Computed values

Formula; Space group; Case; Functional; Remark; Result
SrCsSbBr6; P312; neutral Br vacancy, 27-atom cell; r2SCAN meta-GGA; -; "total spin magnetic moment of the cell 0.999 μB; largest single-site spin moment (m_max) 0.354 μB"
Ru7MnTa4Hf4; P-43m; -; DFT (PBEsol); -; "average DOS within approximately ±0.4 eV of the Fermi level 0.794 states/eV per atom; ω_max(Γ) of the simulation cell 226.4 cm-1; excess enthalpy over a mechanical mixture of Fm-3m HfTaMn2 and Fm-3m HfTaRu2 -20.90 meV per atom"
ZrLa2CaO6; R-3; (10-10) face, 3.4 Å film; DFT (PBEsol); -; electron affinity (EA) 1.69 eV
Al4Ba2Si3Ge; P-4m2; -; r2SCAN+SOC; -; average DOS within approximately ±0.4 eV of the Fermi level 0.307 states/eV per atom
Ti6CSb2; Fm-3m; -; DFT (PBEsol); -; atomic volume 15.7 A^3/atom
VTi3CN3; R3m; -; vdW-DF-C09; -; average DOS within approximately ±0.2 eV of the Fermi level 0.419 states/eV per atom
WCoNi2; I4/mmm; (100) surface, 7.0 Å film; DFT (PBEsol); -; work function 4.95 eV
D024 Pt3Ti; -; (0001) face, 15.7 Å film; DFT (PBEsol); -; surface formation energy 2.11 J m-2
Co7Hf4Ge6; Im-3m; Zr substituting for Hf, 1 in 8; TM; -; average DOS within approximately ±0.4 eV of the Fermi level 0.534 states/eV per atom
ordered NbW0.2Mo0.8; P4/mmm; (1 0 1) face, 12.5 Å film; DFT (PBEsol); -; calculated band gap 0.00 eV
In7P2Sb5; Cm; neutral Sb vacancy (site 1 of 5), 42-atom cell, from the pure elements; HSE06 hybrid DFT; doubtful: it includes the strain energy of another functional's geometry; formation energy E_f 2.64 eV
BeCu2Cl4; I-42m; -; TASK; -; hole conductivity effective mass (directional harmonic mean) 2.732 m_0
In6As5Sb; P-1; S substituting for As (site 2 of 3), 1 in 10; r2SCAN+D3(BJ); -; average DOS within approximately ±0.4 eV of the Fermi level 0.391 states/eV per atom
AlNb4C2As; P-6m2; (11-20) face, 6.4 Å film; r2SCAN meta-GGA; -; surface formation energy 2.41 J m-2
Mo2TiS6; Cm; free-standing 2D crystal, 1 layer; r2SCAN+D3(BJ); -; electron affinity (EA) 6.07 eV
magnesium indium selenide; I-42m; (1 0 1) face, 15.5 Å film; DFT (PBEsol); -; calculated E_g^dir 0.976 eV
NbW; P4/nmm; (110) surface, 11.2 Å film; HSE06 hybrid DFT; doubtful: it includes the strain energy of another functional's geometry; surface formation energy 3.72 J m-2
Co8Mn; I4/mmm; (0 0 1) face, 6.9 Å film; vdW-DF2; -; magnetization M 1.86 μB per atom
CaPd2GeSi; I4mm; -; PET-OMAD-S (machine-learned potential); without LO-TO splitting; highest phonon wavenumber at q = 0 (without LO–TO splitting) 338 cm-1
Nb3Ag; Fm-3m; -; DFT-LDA; -; atomic volume 17.1 A^3/atom
wurtzite-derived beryllium silicon nitride; -; Sb substituting for Be, 1 in 8; r2SCAN+D3(BJ); doubtful: differences from other cells or methods may come from unequal k-meshes, smearings or other settings; largest single-site spin moment (m_max) 0.177 μB
AlTaMg2B8; P6/mmm; neutral Ta vacancy, 48-atom cell, from the pure elements; r2SCAN meta-GGA; -; formation energy E_f 3.61 eV
Ba8Sb4OH2; I4/mmm; neutral H vacancy, 30-atom cell; r2SCAN meta-GGA; -; "average outward movement of the atoms coordinating the defect site 0.026 Å; maximum change in position of a host atom 0.417 Å"
Pt6Y2Si; C2/m; -; PET-MAD-S 1.6 (machine-learned potential); -; K_0 157 GPa